First-principles data

(2×1)-reconstructed Si(100) with each dimer atom capped by a single H compared with amorphous SiO$_2$ bearing 4.1 OH/nm², initial uptake of SiH3Cl with no inhibitor, at 10 Pa precursor; transition-state theory on optB88-vdW//r2SCAN+rVV10 (no better than guessing on published processes) (remark: r2SCAN+rVV10 missed its lab check on sticking probabilities; first steps on ideal surfaces, not a film's selectivity; one patch of a glass that a learned potential made; the slab has a lower form; this approach missed its lab check on selectivity); common logarithm of the H-terminated Si to SiO$_2$ uptake-rate ratio at T = 400 °C: -5.8; common logarithm of the H-terminated Si to SiO$_2$ uptake-rate ratio at T = 500 °C: -4.8; common logarithm of the H-terminated Si to SiO$_2$ uptake-rate ratio at T = 600 °C: -4.1